Calculations on Ba2GdUO6 (space group Fm-3m) with r2SCAN+U yield a magnetic moment per atom of 0.8 μB/atom. With DFT-r2SCAN, we obtain for Ti$_{3}$Rh$_{2}$IrGa$_{3}$ (space group No. 189) a density of states at the Fermi level of 0.26 per eV per atom. With DFT-r2SCAN, we obtain for Ba$_{2}$Au$_{6}$GaSi$_{2}$ (space group No. 166) an abs. cross section per particle volume (small sphere in water, 400–700 nm) of 25 μm²/μm³ and an abs. cross section per particle volume (small sphere in water, 700–1350 nm) of 6.1 μm²/μm³. With DFT-r2SCAN, we obtain for AuAl (space group Pnma) an unscreened intraband plasma energy of 6.74 eV, a minimum principal-axis bare plasma energy ħω_p,min of 5.24 eV, an energy of the lowest plasmon mode of 17.08 eV, a negative of the ratio of the real to the imaginary part of the permittivity at 633 nm of 0.39, an absorptance averaged over the solar spectrum in the opaque limit of 33 % and a visible transmittance T$_{vis}$ at a film thickness of 10 nm of 20 %. Calculations on Ba$_{5}$Al$_{2}$Si$_{7}$ (space group No. 12) with DFT-r2SCAN yield a density of states at the Fermi level of 0.35 per eV per atom. Calculations on HfFeCoSi2 (space group I-4m2) with DFT-r2SCAN yield a ⟨V$_{Bader}$⟩(Hf) of 13.3 Å3, a ⟨V$_{Bader}$⟩(Fe) of 12.9 Å3, a ⟨V$_{Bader}$⟩(Co) of 13.1 Å3 and a ⟨V$_{Bader}$⟩(Si) of 13.4 Å3. With DFT-r2SCAN, we obtain for BaIr$_{2}$Al$_{3}$ (space group No. 63) a density of states at the Fermi level of 0.45 per eV per atom. Calculations on caesium hexafluoroantimonate (space group No. 166) with DFT-r2SCAN yield an E$_{form}$ of -2.8 eV per atom. Calculations on C$_{16}$H$_{14}$O$_{5}$ (space group No. 2) with r2SCAN+rVV10 yield a VB1–VB2 splitting of 0.00 eV. With DFT-r2SCAN, we obtain for AgAlSnSe$_{4}$ (space group No. 74) a C$_{44}$ of 36.3 GPa, a C$_{55}$ of 34.6 GPa and a C$_{66}$ of 11.5 GPa. Calculations on YHf$_{4}$Zn$_{5}$ (space group No. 123) with DFT-r2SCAN yield a Fermi-level DOS projected onto Y 4d orbitals (per eV per Y atom) of 0.93, a Fermi-level DOS projected onto Hf 5d orbitals (per eV per Hf atom) of 0.53 and a Fermi-level DOS projected onto Zn 3d orbitals (per eV per Zn atom) of 0.011. Calculations on LiNiInF$_{6}$ (space group No. 102) with r2SCAN+U yield a ⟨V$_{Bader}$⟩(Li) of 3.0 Å3, a ⟨V$_{Bader}$⟩(Ni) of 8.8 Å3, a ⟨V$_{Bader}$⟩(In) of 11.2 Å3 and a ⟨V$_{Bader}$⟩(F) of 13.8 Å3.